At the r2SCAN level, rhombohedral AgIn3 (R-3m) shows a width of hyperbolic range of 0.00 eV and a mean interband ε2 from 800 to 2500 nm of 58.

At the r2SCAN level, monoclinic CaPdGa11 (C2/m) shows a width of hyperbolic range of 0.00 eV and a mean interband ε2 from 800 to 2500 nm of 91.

According to r2SCAN, Mg2RhAu (P4/mmm) has a width of hyperbolic range of 0.00 eV and a mean interband ε2 from 800 to 2500 nm of 44.

According to r2SCAN, tetragonal Sr3Au2In (P4/mmm) has a width of hyperbolic range of 0.00 eV and a mean interband ε2 from 800 to 2500 nm of 24.

At the r2SCAN level, Lu2Au2Sn (P42/mnm) shows a width of hyperbolic range of 0.00 eV and a mean interband ε2 from 800 to 2500 nm of 48.

At the r2SCAN level, Ti2Ni2Ga (P42/mnm) shows a width of hyperbolic range of 0.00 eV and a mean interband ε2 from 800 to 2500 nm of 41.

At the r²SCAN+rVV10 level, rhombohedral Ti3SbS8 (R-3m) shows a width of hyperbolic range of 0.05 eV and a mean interband ε2 from 800 to 2500 nm of 8.5.

According to r2SCAN, monoclinic Ni3Zn (C2/m) has a width of hyperbolic range of 0.00 eV and a mean interband ε2 from 800 to 2500 nm of 37.

According to r2SCAN, orthorhombic Pd3Au2B (Immm) has a width of hyperbolic range of 0.00 eV and a mean interband ε2 from 800 to 2500 nm of 34.

At the r2SCAN level, D022 TaNi3 shows a width of hyperbolic range of 0.00 eV and a mean interband ε2 from 800 to 2500 nm of 18.

According to r2SCAN, tetragonal SrZn2Ge2 (I4/mmm) has a width of hyperbolic range of 0.00 eV and a mean interband ε2 from 800 to 2500 nm of 20.

At the r2SCAN level, tetragonal KCo2As2 (I4/mmm) shows a width of hyperbolic range of 0.01 eV and a mean interband ε2 from 800 to 2500 nm of 11.

At the r2SCAN level, rhombohedral Pd3PtAl4 (R3) shows a width of hyperbolic range of 0.00 eV and a mean interband ε2 from 800 to 2500 nm of 31.

According to r2SCAN, V6BP2 (P-62m) has a width of hyperbolic range of 0.00 eV and a mean interband ε2 from 800 to 2500 nm of 46.

According to r2SCAN, monoclinic Mg8InGa2 (C2/m) has a width of hyperbolic range of 0.00 eV and a mean interband ε2 from 800 to 2500 nm of 50.

At the r2SCAN level, tetragonal CrRu2Zn (P4/mmm) shows a width of hyperbolic range of 0.10 eV and a mean interband ε2 from 800 to 2500 nm of 39.

At the r2SCAN level, tetragonal Sr2NiRh3Sb4 (P-4m2) shows a width of hyperbolic range of 0.00 eV and a mean interband ε2 from 800 to 2500 nm of 31.

At the r2SCAN level, tetragonal TiTa3 (P4/mmm) shows a width of hyperbolic range of 0.00 eV and a mean interband ε2 from 800 to 2500 nm of 41.

According to r2SCAN, hexagonal CaMgAg4 (P6/mmm) has a width of hyperbolic range of 0.00 eV and a mean interband ε2 from 800 to 2500 nm of 19.

According to r2SCAN, hexagonal CaIr3Ge2 (P6/mmm) has a width of hyperbolic range of 0.00 eV and a mean interband ε2 from 800 to 2500 nm of 25.

According to r2SCAN, tetragonal BaAu6Sb2 (P4/mmm) has a width of hyperbolic range of 0.00 eV and a mean interband ε2 from 800 to 2500 nm of 28.

According to r2SCAN, hexagonal YNi2Al (P6_3/mmc) has a width of hyperbolic range of 0.00 eV and a mean interband ε2 from 800 to 2500 nm of 25.

At the r2SCAN level, tetragonal Ni3ZnGa2 (P4/mmm) shows a width of hyperbolic range of 0.00 eV and a mean interband ε2 from 800 to 2500 nm of 9.8.

At the r2SCAN level, tetragonal CaY2Ag3 (P4/mmm) shows a width of hyperbolic range of 0.00 eV and a mean interband ε2 from 800 to 2500 nm of 25.